Calculated properties

orthorhombic ZrSi2N4 (Imma, no. 74)
functional: DFT-PBEsol
mass per unit volume: 4.781 g/cm^3
⟨d_NN⟩: 1.869 Å
lattice parameter a: 5.854 Å
lattice constant b: 5.885 Å
c-axis lattice parameter: 8.204 Å
avg. distance from Zr to its 6 NNs: 2.127 Å

monoclinic Ga5AlSb4As2 (C2, no. 5)
functional: DFT-r2SCAN
mass per unit volume: 5.239 g/cm^3
⟨d_NN⟩: 2.536 Å
lattice parameter a: 17.91 Å
lattice constant b: 5.991 Å
c-axis lattice parameter: 5.983 Å
interaxial angle β in the conventional cell: 90.03 deg

orthorhombic ordered Al0.5In0.25Ga0.25Te (I222, no. 23)
functional: DFT-PBEsol
mass per unit volume: 5.694 g/cm^3
⟨d_NN⟩: 2.844 Å
lattice parameter a: 6.804 Å
lattice constant b: 8.007 Å
c-axis lattice parameter: 8.017 Å
avg. distance from In to its 4 NNs: 2.816 Å

monoclinic ordered W0.75Mo0.25Se2 (Pm, no. 6)
functional: PBE+D3(BJ)
mass per unit volume: 8.698 g/cm^3
⟨d_NN⟩: 2.545 Å
lattice parameter a: 5.913 Å
lattice constant b: 3.284 Å
c-axis lattice parameter: 12.58 Å
avg. distance from Se to its 3 NNs: 2.569 Å